Simulation summary

We ran DFT-r2SCAN on an O atom (bonded to 1 In, 1 Ga and 1 Zn; 3.94 Å from the defect) at an O vacancy (charge +2; the missing O was bonded to 1 In and 2 Zn; nearest metals Zn at 2.2 Å, In at 2.4 Å, Zn at 3.0 Å, Ga at 3.1 Å and Ga at 3.2 Å) in reduced-density amorphous InGaZnO$_{4}$ (ρ = 5.24 g cm⁻³) (remark: not checked against measurements; a learned potential made the glass; without the cell's charged background, about 0.2 eV higher per unit of positive charge; with the core hole its sign may differ) and found that its initial-state ΔBE(O 1s) vs. the O mean in the defect-free film is -0.11 eV and its change in the atom's initial-state O 1s binding energy on introducing the defect is -0.17 eV.